First-principles data

Compound; Symmetry; System; Theory; Remark; Result
C6Si5Ta; No. 156; -; LDA; -; cell volume per atom 10.8 Å3/atom
Hf2GeSiO8; Cmm2; on the lattice of Hf2SnSiO8; HSE06; -; "mean NN distance 1.901 Å; ⟨d⟩ from the Ge site to its 6 NNs 1.958 Å"
Sc2NbGaC; P4/mmm; -; r²SCAN; -; average DOS within approximately ±0.2 eV of the Fermi level 0.558 states/eV per atom
HgO3Sr2; No. 166; -; PBEsol; without LO-TO splitting; highest optical phonon frequency at Γ 668 cm-1
CrNa2S4Ti; No. 10; -; PBEsol; doubtful; "average DOS within approximately ±0.2 eV of the Fermi level 0.370 states/eV per atom; spin polarisation of the electronic states near the Fermi level -67.46 %; Hill-averaged shear modulus G_H 38.74 GPa; modulus of elasticity (Hill average) 96.19 GPa; maximum atom-resolved spin moment 2.536 Bohr magnetons; Poisson's ratio (Voigt–Reuss–Hill average) 0.241"
Al3SeS; P2/m; -; PBEsol; -; bulk modulus K 43 GPa
Zr3AuN; Pm-3m; -; PBEsol; -; cell volume per atom 17.2 Å3/atom
ordered Cu2Sn0.5Si0.5S3; No. 8; under biaxial strain of -2.4% in the (001) plane; PET-OMat-S (machine-learned potential); -; "strain energy E_s 9.050 meV atom⁻¹; ⟨σ_∥⟩ (tension positive) -3.313 GPa"